Relaxed structures from a DFT study of an adlayer of atomic Rh on Rh(100)

They can include metastable forms and reference structures, such as a clean host or a free molecule. Learned potentials proposed many of the starting structures, and made any amorphous part.

A slab (Rh94), relaxed in rev-vdW-DF2 with the first 48 atoms held:
94
Lattice="10.7803 0 0 0 10.7803 0 0 0 25" pbc="T T F"
Rh 0 0 6
Rh 2.695 0 6
Rh 5.39 0 6
Rh 8.085 0 6
Rh 0 2.695 6
Rh 2.695 2.695 6
Rh 5.39 2.695 6
Rh 8.085 2.695 6
Rh 0 5.39 6
Rh 2.695 5.39 6
Rh 5.39 5.39 6
Rh 8.085 5.39 6
Rh 0 8.085 6
Rh 2.695 8.085 6
Rh 5.39 8.085 6
Rh 8.085 8.085 6
Rh 1.347 1.347 7.906
Rh 4.043 1.347 7.906
Rh 6.738 1.347 7.906
Rh 9.433 1.347 7.906
Rh 1.347 4.043 7.906
Rh 4.043 4.043 7.906
Rh 6.738 4.043 7.906
Rh 9.433 4.043 7.906
Rh 1.347 6.738 7.906
Rh 4.043 6.738 7.906
Rh 6.738 6.738 7.906
Rh 9.433 6.738 7.906
Rh 1.347 9.433 7.906
Rh 4.043 9.433 7.906
Rh 6.738 9.433 7.906
Rh 9.433 9.433 7.906
Rh 0 0 9.811
Rh 2.695 0 9.811
Rh 5.39 0 9.811
Rh 8.085 0 9.811
Rh 0 2.695 9.811
Rh 2.695 2.695 9.811
Rh 5.39 2.695 9.811
Rh 8.085 2.695 9.811
Rh 0 5.39 9.811
Rh 2.695 5.39 9.811
Rh 5.39 5.39 9.811
Rh 8.085 5.39 9.811
Rh 0 8.085 9.811
Rh 2.695 8.085 9.811
Rh 5.39 8.085 9.811
Rh 8.085 8.085 9.811
Rh 1.348 1.35 11.712
Rh 4.043 1.36 11.723
Rh 6.738 1.351 11.711
Rh 9.433 1.36 11.723
Rh 1.347 4.042 11.738
Rh 4.042 4.042 11.742
Rh 6.737 4.043 11.737
Rh 9.433 4.043 11.742
Rh 1.347 6.735 11.712
Rh 4.042 6.725 11.723
Rh 6.738 6.735 11.712
Rh 9.433 6.725 11.723
Rh 1.348 9.433 11.721
Rh 4.042 9.433 11.721
Rh 6.737 9.433 11.72
Rh 9.433 9.433 11.721
Rh 0.001 0.005 13.605
Rh 2.694 0.004 13.605
Rh 5.391 0.004 13.605
Rh 8.084 0.004 13.604
Rh 5.372 2.709 13.65
Rh 8.102 2.708 13.649
Rh 10.761 5.375 13.65
Rh 0.001 8.08 13.603
Rh 2.695 8.08 13.605
Rh 5.39 8.081 13.604
Rh 8.084 8.081 13.603
Rh 2.715 2.71 13.651
Rh 10.761 2.71 13.651
Rh 2.713 5.376 13.651
Rh 5.372 5.376 13.65
Rh 8.103 5.376 13.65
Rh 4.043 1.302 15.443
Rh 9.432 1.304 15.442
Rh 1.347 1.35 15.431
Rh 6.738 1.35 15.431
Rh 1.347 4.042 15.401
Rh 6.738 4.044 15.401
Rh 1.346 6.736 15.43
Rh 6.738 6.734 15.43
Rh 4.042 6.782 15.441
Rh 9.434 6.781 15.441
Rh 1.346 9.432 15.435
Rh 4.042 9.433 15.429
Rh 6.739 9.431 15.435
Rh 9.433 9.431 15.427

A slab (Rh96), relaxed in rev-vdW-DF2 with the first 48 atoms held:
96
Lattice="10.7803 0 0 0 10.7803 0 0 0 25" pbc="T T F"
Rh 0 0 6
Rh 2.695 0 6
Rh 5.39 0 6
Rh 8.085 0 6
Rh 0 2.695 6
Rh 2.695 2.695 6
Rh 5.39 2.695 6
Rh 8.085 2.695 6
Rh 0 5.39 6
Rh 2.695 5.39 6
Rh 5.39 5.39 6
Rh 8.085 5.39 6
Rh 0 8.085 6
Rh 2.695 8.085 6
Rh 5.39 8.085 6
Rh 8.085 8.085 6
Rh 1.347 1.347 7.906
Rh 4.043 1.347 7.906
Rh 6.738 1.347 7.906
Rh 9.433 1.347 7.906
Rh 1.347 4.043 7.906
Rh 4.043 4.043 7.906
Rh 6.738 4.043 7.906
Rh 9.433 4.043 7.906
Rh 1.347 6.738 7.906
Rh 4.043 6.738 7.906
Rh 6.738 6.738 7.906
Rh 9.433 6.738 7.906
Rh 1.347 9.433 7.906
Rh 4.043 9.433 7.906
Rh 6.738 9.433 7.906
Rh 9.433 9.433 7.906
Rh 0 0 9.811
Rh 2.695 0 9.811
Rh 5.39 0 9.811
Rh 8.085 0 9.811
Rh 0 2.695 9.811
Rh 2.695 2.695 9.811
Rh 5.39 2.695 9.811
Rh 8.085 2.695 9.811
Rh 0 5.39 9.811
Rh 2.695 5.39 9.811
Rh 5.39 5.39 9.811
Rh 8.085 5.39 9.811
Rh 0 8.085 9.811
Rh 2.695 8.085 9.811
Rh 5.39 8.085 9.811
Rh 8.085 8.085 9.811
Rh 1.346 1.347 11.724
Rh 4.041 1.347 11.725
Rh 6.736 1.347 11.725
Rh 9.431 1.347 11.724
Rh 1.346 4.043 11.724
Rh 4.041 4.042 11.725
Rh 6.736 4.043 11.724
Rh 9.431 4.043 11.724
Rh 1.346 6.738 11.724
Rh 4.041 6.738 11.724
Rh 6.736 6.738 11.724
Rh 9.431 6.738 11.724
Rh 1.346 9.433 11.724
Rh 4.041 9.433 11.725
Rh 6.736 9.433 11.725
Rh 9.431 9.433 11.724
Rh 2.693 0 13.633
Rh 5.388 0 13.634
Rh 8.084 0 13.634
Rh 10.778 0 13.633
Rh 2.693 2.695 13.634
Rh 5.388 2.695 13.634
Rh 8.084 2.695 13.633
Rh 10.778 2.695 13.633
Rh 2.693 5.39 13.633
Rh 5.388 5.39 13.633
Rh 8.084 5.39 13.633
Rh 10.778 5.39 13.633
Rh 2.693 8.085 13.633
Rh 5.388 8.085 13.633
Rh 8.083 8.085 13.633
Rh 10.778 8.085 13.633
Rh 1.346 1.348 15.459
Rh 4.041 1.347 15.459
Rh 6.738 1.347 15.459
Rh 9.433 1.347 15.459
Rh 1.347 4.043 15.459
Rh 4.042 4.044 15.459
Rh 6.738 4.043 15.459
Rh 9.433 4.043 15.459
Rh 1.347 6.738 15.459
Rh 4.042 6.738 15.459
Rh 6.737 6.737 15.459
Rh 9.432 6.738 15.459
Rh 1.347 9.433 15.459
Rh 4.042 9.432 15.459
Rh 6.738 9.431 15.459
Rh 9.433 9.433 15.459

A slab (Rh96), relaxed in rev-vdW-DF2 with the first 48 atoms held:
96
Lattice="10.7803 0 0 0 10.7803 0 0 0 25" pbc="T T F"
Rh 0 0 6
Rh 2.695 0 6
Rh 5.39 0 6
Rh 8.085 0 6
Rh 0 2.695 6
Rh 2.695 2.695 6
Rh 5.39 2.695 6
Rh 8.085 2.695 6
Rh 0 5.39 6
Rh 2.695 5.39 6
Rh 5.39 5.39 6
Rh 8.085 5.39 6
Rh 0 8.085 6
Rh 2.695 8.085 6
Rh 5.39 8.085 6
Rh 8.085 8.085 6
Rh 1.347 1.347 7.906
Rh 4.043 1.347 7.906
Rh 6.738 1.347 7.906
Rh 9.433 1.347 7.906
Rh 1.347 4.043 7.906
Rh 4.043 4.043 7.906
Rh 6.738 4.043 7.906
Rh 9.433 4.043 7.906
Rh 1.347 6.738 7.906
Rh 4.043 6.738 7.906
Rh 6.738 6.738 7.906
Rh 9.433 6.738 7.906
Rh 1.347 9.433 7.906
Rh 4.043 9.433 7.906
Rh 6.738 9.433 7.906
Rh 9.433 9.433 7.906
Rh 0 0 9.811
Rh 2.695 0 9.811
Rh 5.39 0 9.811
Rh 8.085 0 9.811
Rh 0 2.695 9.811
Rh 2.695 2.695 9.811
Rh 5.39 2.695 9.811
Rh 8.085 2.695 9.811
Rh 0 5.39 9.811
Rh 2.695 5.39 9.811
Rh 5.39 5.39 9.811
Rh 8.085 5.39 9.811
Rh 0 8.085 9.811
Rh 2.695 8.085 9.811
Rh 5.39 8.085 9.811
Rh 8.085 8.085 9.811
Rh 1.36 1.347 11.73
Rh 4.043 1.348 11.748
Rh 6.726 1.347 11.73
Rh 9.433 1.348 11.706
Rh 1.36 4.043 11.73
Rh 4.043 4.043 11.748
Rh 6.726 4.043 11.73
Rh 9.433 4.043 11.706
Rh 1.36 6.738 11.73
Rh 4.043 6.738 11.748
Rh 6.726 6.738 11.73
Rh 9.433 6.738 11.706
Rh 1.36 9.433 11.73
Rh 4.043 9.433 11.748
Rh 6.726 9.433 11.73
Rh 9.433 9.433 11.706
Rh 8.094 0 13.572
Rh 10.772 0 13.572
Rh 8.094 2.695 13.572
Rh 10.772 2.695 13.572
Rh 8.094 5.39 13.572
Rh 10.772 5.39 13.572
Rh 8.094 8.085 13.572
Rh 10.772 8.085 13.572
Rh 2.68 0 13.683
Rh 5.405 0 13.683
Rh 2.68 2.695 13.683
Rh 5.405 2.695 13.683
Rh 2.68 5.39 13.683
Rh 5.405 5.39 13.683
Rh 2.68 8.085 13.683
Rh 5.405 8.085 13.683
Rh 1.17 1.348 15.481
Rh 4.043 1.347 15.481
Rh 6.915 1.348 15.481
Rh 1.17 4.043 15.481
Rh 4.043 4.043 15.481
Rh 6.915 4.043 15.481
Rh 1.17 6.738 15.481
Rh 4.043 6.738 15.481
Rh 6.916 6.738 15.481
Rh 1.17 9.433 15.481
Rh 4.043 9.433 15.481
Rh 6.916 9.433 15.481
Rh 9.433 0.002 15.727
Rh 9.433 2.697 15.727
Rh 9.433 5.392 15.727
Rh 9.432 8.087 15.727

A slab (Rh98), relaxed in rev-vdW-DF2 with the first 48 atoms held:
98
Lattice="10.7803 0 0 0 10.7803 0 0 0 25" pbc="T T F"
Rh 0 0 6
Rh 2.695 0 6
Rh 5.39 0 6
Rh 8.085 0 6
Rh 0 2.695 6
Rh 2.695 2.695 6
Rh 5.39 2.695 6
Rh 8.085 2.695 6
Rh 0 5.39 6
Rh 2.695 5.39 6
Rh 5.39 5.39 6
Rh 8.085 5.39 6
Rh 0 8.085 6
Rh 2.695 8.085 6
Rh 5.39 8.085 6
Rh 8.085 8.085 6
Rh 1.347 1.347 7.906
Rh 4.043 1.347 7.906
Rh 6.738 1.347 7.906
Rh 9.433 1.347 7.906
Rh 1.347 4.043 7.906
Rh 4.043 4.043 7.906
Rh 6.738 4.043 7.906
Rh 9.433 4.043 7.906
Rh 1.347 6.738 7.906
Rh 4.043 6.738 7.906
Rh 6.738 6.738 7.906
Rh 9.433 6.738 7.906
Rh 1.347 9.433 7.906
Rh 4.043 9.433 7.906
Rh 6.738 9.433 7.906
Rh 9.433 9.433 7.906
Rh 0 0 9.811
Rh 2.695 0 9.811
Rh 5.39 0 9.811
Rh 8.085 0 9.811
Rh 0 2.695 9.811
Rh 2.695 2.695 9.811
Rh 5.39 2.695 9.811
Rh 8.085 2.695 9.811
Rh 0 5.39 9.811
Rh 2.695 5.39 9.811
Rh 5.39 5.39 9.811
Rh 8.085 5.39 9.811
Rh 0 8.085 9.811
Rh 2.695 8.085 9.811
Rh 5.39 8.085 9.811
Rh 8.085 8.085 9.811
Rh 1.358 1.343 11.742
Rh 6.734 1.356 11.716
Rh 9.428 1.358 11.699
Rh 1.353 4.043 11.734
Rh 6.735 4.043 11.711
Rh 9.421 4.043 11.687
Rh 1.358 6.742 11.742
Rh 6.734 6.729 11.716
Rh 9.428 6.728 11.699
Rh 1.363 9.432 11.748
Rh 6.723 9.433 11.731
Rh 9.435 9.433 11.709
Rh 4.045 1.344 11.757
Rh 4.046 4.043 11.751
Rh 4.045 6.741 11.757
Rh 4.039 9.433 11.762
Rh 8.089 0.005 13.562
Rh 10.762 0.003 13.576
Rh 8.093 2.698 13.565
Rh 10.769 2.695 13.575
Rh 8.092 5.387 13.564
Rh 10.769 5.391 13.576
Rh 8.089 8.081 13.562
Rh 10.762 8.082 13.576
Rh 5.42 0.008 13.674
Rh 2.677 2.702 13.687
Rh 5.41 2.698 13.678
Rh 2.677 5.383 13.686
Rh 5.41 5.388 13.678
Rh 2.68 8.088 13.691
Rh 5.42 8.077 13.675
Rh 2.68 10.778 13.69
Rh 1.143 1.363 15.522
Rh 4.062 1.359 15.507
Rh 6.909 1.357 15.483
Rh 1.156 4.042 15.483
Rh 4.062 4.042 15.476
Rh 6.921 4.043 15.485
Rh 1.144 6.723 15.521
Rh 4.059 6.726 15.508
Rh 6.912 6.728 15.485
Rh 4.151 9.433 15.532
Rh 6.908 9.434 15.481
Rh 1.008 9.432 15.585
Rh 9.396 0.002 15.734
Rh 9.42 2.694 15.726
Rh 9.416 5.391 15.726
Rh 9.396 8.083 15.733
Rh 2.62 8.15 17.101
Rh 2.62 10.718 17.099

A slab (Rh98), relaxed in rev-vdW-DF2 with the first 48 atoms held:
98
Lattice="10.7803 0 0 0 10.7803 0 0 0 25" pbc="T T F"
Rh 0 0 6
Rh 2.695 0 6
Rh 5.39 0 6
Rh 8.085 0 6
Rh 0 2.695 6
Rh 2.695 2.695 6
Rh 5.39 2.695 6
Rh 8.085 2.695 6
Rh 0 5.39 6
Rh 2.695 5.39 6
Rh 5.39 5.39 6
Rh 8.085 5.39 6
Rh 0 8.085 6
Rh 2.695 8.085 6
Rh 5.39 8.085 6
Rh 8.085 8.085 6
Rh 1.347 1.347 7.906
Rh 4.043 1.347 7.906
Rh 6.738 1.347 7.906
Rh 9.433 1.347 7.906
Rh 1.347 4.043 7.906
Rh 4.043 4.043 7.906
Rh 6.738 4.043 7.906
Rh 9.433 4.043 7.906
Rh 1.347 6.738 7.906
Rh 4.043 6.738 7.906
Rh 6.738 6.738 7.906
Rh 9.433 6.738 7.906
Rh 1.347 9.433 7.906
Rh 4.043 9.433 7.906
Rh 6.738 9.433 7.906
Rh 9.433 9.433 7.906
Rh 0 0 9.811
Rh 2.695 0 9.811
Rh 5.39 0 9.811
Rh 8.085 0 9.811
Rh 0 2.695 9.811
Rh 2.695 2.695 9.811
Rh 5.39 2.695 9.811
Rh 8.085 2.695 9.811
Rh 0 5.39 9.811
Rh 2.695 5.39 9.811
Rh 5.39 5.39 9.811
Rh 8.085 5.39 9.811
Rh 0 8.085 9.811
Rh 2.695 8.085 9.811
Rh 5.39 8.085 9.811
Rh 8.085 8.085 9.811
Rh 1.358 1.343 11.742
Rh 6.734 1.357 11.716
Rh 9.428 1.358 11.698
Rh 1.353 4.043 11.734
Rh 6.736 4.043 11.711
Rh 9.421 4.043 11.688
Rh 1.358 6.743 11.742
Rh 6.734 6.728 11.716
Rh 9.428 6.728 11.698
Rh 1.363 9.433 11.749
Rh 6.723 9.433 11.73
Rh 9.436 9.433 11.709
Rh 4.045 1.344 11.757
Rh 4.046 4.043 11.751
Rh 4.045 6.741 11.757
Rh 4.039 9.433 11.762
Rh 8.088 0.005 13.562
Rh 10.762 0.002 13.578
Rh 8.092 2.698 13.564
Rh 10.77 2.695 13.575
Rh 8.092 5.388 13.564
Rh 10.769 5.391 13.576
Rh 8.088 8.081 13.561
Rh 10.762 8.084 13.578
Rh 5.419 0.009 13.675
Rh 2.678 2.702 13.685
Rh 5.411 2.697 13.679
Rh 2.677 5.384 13.685
Rh 5.41 5.388 13.678
Rh 2.68 8.088 13.691
Rh 5.419 8.077 13.674
Rh 2.68 10.777 13.69
Rh 1.147 1.364 15.52
Rh 4.058 1.361 15.508
Rh 6.91 1.356 15.483
Rh 1.159 4.043 15.482
Rh 4.064 4.042 15.476
Rh 6.923 4.043 15.485
Rh 1.142 6.722 15.52
Rh 4.06 6.724 15.507
Rh 6.91 6.728 15.483
Rh 4.157 9.433 15.535
Rh 6.908 9.432 15.48
Rh 1.001 9.433 15.59
Rh 9.393 0.003 15.734
Rh 9.42 2.695 15.726
Rh 9.417 5.391 15.726
Rh 9.393 8.082 15.733
Rh 2.62 8.148 17.095
Rh 2.62 10.715 17.097

A slab (Rh98), relaxed in rev-vdW-DF2 with the first 48 atoms held:
98
Lattice="10.7803 0 0 0 10.7803 0 0 0 25" pbc="T T F"
Rh 0 0 6
Rh 2.695 0 6
Rh 5.39 0 6
Rh 8.085 0 6
Rh 0 2.695 6
Rh 2.695 2.695 6
Rh 5.39 2.695 6
Rh 8.085 2.695 6
Rh 0 5.39 6
Rh 2.695 5.39 6
Rh 5.39 5.39 6
Rh 8.085 5.39 6
Rh 0 8.085 6
Rh 2.695 8.085 6
Rh 5.39 8.085 6
Rh 8.085 8.085 6
Rh 1.347 1.347 7.906
Rh 4.043 1.347 7.906
Rh 6.738 1.347 7.906
Rh 9.433 1.347 7.906
Rh 1.347 4.043 7.906
Rh 4.043 4.043 7.906
Rh 6.738 4.043 7.906
Rh 9.433 4.043 7.906
Rh 1.347 6.738 7.906
Rh 4.043 6.738 7.906
Rh 6.738 6.738 7.906
Rh 9.433 6.738 7.906
Rh 1.347 9.433 7.906
Rh 4.043 9.433 7.906
Rh 6.738 9.433 7.906
Rh 9.433 9.433 7.906
Rh 0 0 9.811
Rh 2.695 0 9.811
Rh 5.39 0 9.811
Rh 8.085 0 9.811
Rh 0 2.695 9.811
Rh 2.695 2.695 9.811
Rh 5.39 2.695 9.811
Rh 8.085 2.695 9.811
Rh 0 5.39 9.811
Rh 2.695 5.39 9.811
Rh 5.39 5.39 9.811
Rh 8.085 5.39 9.811
Rh 0 8.085 9.811
Rh 2.695 8.085 9.811
Rh 5.39 8.085 9.811
Rh 8.085 8.085 9.811
Rh 1.347 1.348 11.711
Rh 4.046 1.342 11.728
Rh 6.727 1.335 11.731
Rh 9.433 1.354 11.722
Rh 1.341 4.042 11.722
Rh 4.044 4.047 11.735
Rh 6.743 4.044 11.723
Rh 9.435 4.04 11.725
Rh 1.36 6.748 11.731
Rh 6.73 6.745 11.728
Rh 9.431 6.732 11.723
Rh 4.045 6.751 11.745
Rh 1.353 9.429 11.728
Rh 6.725 9.43 11.745
Rh 9.429 9.431 11.735
Rh 4.046 9.429 11.78
Rh 2.673 0.022 13.571
Rh 8.064 0.016 13.596
Rh 10.777 0.016 13.584
Rh 0.005 2.69 13.601
Rh 2.679 2.699 13.584
Rh 5.407 2.677 13.589
Rh 8.089 2.693 13.595
Rh 0.002 5.386 13.595
Rh 2.68 5.411 13.596
Rh 5.41 5.387 13.6
Rh 8.09 5.385 13.583
Rh 0.018 8.068 13.589
Rh 8.089 8.066 13.601
Rh 5.4 8.075 13.658
Rh 2.727 8.119 13.785
Rh 5.357 10.749 13.785
Rh 1.314 1.38 15.507
Rh 6.795 1.415 15.493
Rh 1.28 6.679 15.493
Rh 6.813 6.663 15.526
Rh 4.077 1.706 15.55
Rh 4.012 6.333 15.585
Rh 0.989 9.397 15.55
Rh 7.143 9.464 15.585
Rh 9.433 2.304 15.792
Rh 0.39 4.042 15.793
Rh 2.795 4.023 15.779
Rh 5.278 4.018 15.797
Rh 7.686 4.048 15.775
Rh 9.428 5.789 15.775
Rh 9.457 8.196 15.797
Rh 9.454 10.679 15.779
Rh 3.311 10.164 15.906
Rh 4.953 8.524 16.164

A slab (Rh100), relaxed in rev-vdW-DF2 with the first 48 atoms held:
100
Lattice="10.7803 0 0 0 10.7803 0 0 0 25" pbc="T T F"
Rh 0 0 6
Rh 2.695 0 6
Rh 5.39 0 6
Rh 8.085 0 6
Rh 0 2.695 6
Rh 2.695 2.695 6
Rh 5.39 2.695 6
Rh 8.085 2.695 6
Rh 0 5.39 6
Rh 2.695 5.39 6
Rh 5.39 5.39 6
Rh 8.085 5.39 6
Rh 0 8.085 6
Rh 2.695 8.085 6
Rh 5.39 8.085 6
Rh 8.085 8.085 6
Rh 1.347 1.347 7.906
Rh 4.043 1.347 7.906
Rh 6.738 1.347 7.906
Rh 9.433 1.347 7.906
Rh 1.347 4.043 7.906
Rh 4.043 4.043 7.906
Rh 6.738 4.043 7.906
Rh 9.433 4.043 7.906
Rh 1.347 6.738 7.906
Rh 4.043 6.738 7.906
Rh 6.738 6.738 7.906
Rh 9.433 6.738 7.906
Rh 1.347 9.433 7.906
Rh 4.043 9.433 7.906
Rh 6.738 9.433 7.906
Rh 9.433 9.433 7.906
Rh 0 0 9.811
Rh 2.695 0 9.811
Rh 5.39 0 9.811
Rh 8.085 0 9.811
Rh 0 2.695 9.811
Rh 2.695 2.695 9.811
Rh 5.39 2.695 9.811
Rh 8.085 2.695 9.811
Rh 0 5.39 9.811
Rh 2.695 5.39 9.811
Rh 5.39 5.39 9.811
Rh 8.085 5.39 9.811
Rh 0 8.085 9.811
Rh 2.695 8.085 9.811
Rh 5.39 8.085 9.811
Rh 8.085 8.085 9.811
Rh 6.737 1.347 11.704
Rh 9.425 1.348 11.691
Rh 6.737 4.043 11.704
Rh 9.425 4.043 11.691
Rh 6.737 6.738 11.704
Rh 9.425 6.738 11.691
Rh 6.737 9.433 11.704
Rh 9.425 9.433 11.691
Rh 1.361 1.348 11.756
Rh 4.039 1.348 11.77
Rh 1.362 4.043 11.757
Rh 4.038 4.043 11.77
Rh 1.362 6.738 11.757
Rh 4.038 6.738 11.77
Rh 1.361 9.433 11.756
Rh 4.039 9.433 11.77
Rh 8.087 0 13.553
Rh 10.758 0 13.572
Rh 8.087 2.695 13.553
Rh 10.758 2.695 13.571
Rh 8.087 5.391 13.553
Rh 10.758 5.39 13.571
Rh 8.087 8.086 13.553
Rh 10.758 8.085 13.571
Rh 2.677 0 13.72
Rh 5.425 0 13.657
Rh 2.677 2.696 13.72
Rh 5.426 2.695 13.657
Rh 2.677 5.391 13.72
Rh 5.426 5.39 13.657
Rh 2.677 8.086 13.72
Rh 5.426 8.085 13.657
Rh 4.166 1.348 15.538
Rh 6.903 1.347 15.48
Rh 4.167 4.043 15.538
Rh 6.904 4.042 15.48
Rh 4.167 6.738 15.538
Rh 6.904 6.737 15.479
Rh 4.166 9.434 15.538
Rh 6.903 9.432 15.48
Rh 0.994 1.348 15.585
Rh 0.993 4.043 15.586
Rh 0.993 6.738 15.586
Rh 0.994 9.433 15.585
Rh 9.374 0 15.736
Rh 9.374 2.695 15.736
Rh 9.374 5.39 15.736
Rh 9.374 8.085 15.736
Rh 2.61 0.001 17.077
Rh 2.61 2.696 17.075
Rh 2.61 5.391 17.075
Rh 2.61 8.086 17.076

A slab (Rh100), relaxed in rev-vdW-DF2 with the first 48 atoms held:
100
Lattice="10.7803 0 0 0 10.7803 0 0 0 25" pbc="T T F"
Rh 0 0 6
Rh 2.695 0 6
Rh 5.39 0 6
Rh 8.085 0 6
Rh 0 2.695 6
Rh 2.695 2.695 6
Rh 5.39 2.695 6
Rh 8.085 2.695 6
Rh 0 5.39 6
Rh 2.695 5.39 6
Rh 5.39 5.39 6
Rh 8.085 5.39 6
Rh 0 8.085 6
Rh 2.695 8.085 6
Rh 5.39 8.085 6
Rh 8.085 8.085 6
Rh 1.347 1.347 7.906
Rh 4.043 1.347 7.906
Rh 6.738 1.347 7.906
Rh 9.433 1.347 7.906
Rh 1.347 4.043 7.906
Rh 4.043 4.043 7.906
Rh 6.738 4.043 7.906
Rh 9.433 4.043 7.906
Rh 1.347 6.738 7.906
Rh 4.043 6.738 7.906
Rh 6.738 6.738 7.906
Rh 9.433 6.738 7.906
Rh 1.347 9.433 7.906
Rh 4.043 9.433 7.906
Rh 6.738 9.433 7.906
Rh 9.433 9.433 7.906
Rh 0 0 9.811
Rh 2.695 0 9.811
Rh 5.39 0 9.811
Rh 8.085 0 9.811
Rh 0 2.695 9.811
Rh 2.695 2.695 9.811
Rh 5.39 2.695 9.811
Rh 8.085 2.695 9.811
Rh 0 5.39 9.811
Rh 2.695 5.39 9.811
Rh 5.39 5.39 9.811
Rh 8.085 5.39 9.811
Rh 0 8.085 9.811
Rh 2.695 8.085 9.811
Rh 5.39 8.085 9.811
Rh 8.085 8.085 9.811
Rh 1.36 1.347 11.735
Rh 4.02 1.348 11.727
Rh 6.76 1.348 11.727
Rh 9.421 1.347 11.735
Rh 1.36 4.043 11.735
Rh 4.02 4.043 11.727
Rh 6.76 4.043 11.727
Rh 9.421 4.043 11.734
Rh 1.36 6.738 11.735
Rh 4.02 6.738 11.727
Rh 6.76 6.738 11.727
Rh 9.421 6.738 11.735
Rh 1.36 9.433 11.735
Rh 4.02 9.433 11.727
Rh 6.76 9.433 11.727
Rh 9.421 9.433 11.735
Rh 5.39 0 13.548
Rh 5.39 2.695 13.548
Rh 5.39 5.39 13.548
Rh 5.39 8.085 13.548
Rh 0 0 13.567
Rh 0 2.695 13.566
Rh 0 5.39 13.567
Rh 0 8.085 13.568
Rh 2.664 0 13.676
Rh 8.117 0 13.675
Rh 2.664 2.695 13.676
Rh 8.117 2.695 13.675
Rh 2.664 5.39 13.676
Rh 8.117 5.39 13.675
Rh 2.664 8.085 13.676
Rh 8.117 8.085 13.675
Rh 4.147 1.347 15.47
Rh 6.634 1.347 15.469
Rh 4.148 4.043 15.47
Rh 6.634 4.042 15.469
Rh 4.148 6.738 15.47
Rh 6.634 6.738 15.469
Rh 4.147 9.433 15.47
Rh 6.633 9.433 15.469
Rh 0.001 1.348 15.719
Rh 0 4.042 15.719
Rh 0.001 6.737 15.72
Rh 0.001 9.433 15.72
Rh 2.088 0 16.239
Rh 8.693 -0.001 16.236
Rh 2.089 2.696 16.239
Rh 8.692 2.695 16.238
Rh 2.089 5.39 16.239
Rh 8.692 5.391 16.238
Rh 2.088 8.085 16.238
Rh 8.693 8.086 16.236
